tetragonal Li2ZnF4 (space group I-42m) by r²SCAN (remark: without LO-TO splitting) => highest zone-center phonon 509 cm⁻¹
Ca3Cu2S2F4 (space group R-3m) by optB86b-vdW => magnetic moment 0.00 μB per atom
orthorhombic RuPd2 (space group Immm) by GGA-PBEsol => density 12.34 g/cm³, states at Fermi level 1.84 per eV per atom
tetragonal TiCo2Ni (space group P4/mmm) by r²SCAN => root-mean-square Fermi velocity 3.57 10⁵ m/s, excess of the majority spin's squared plasma frequency over the minority's -6.3 eV²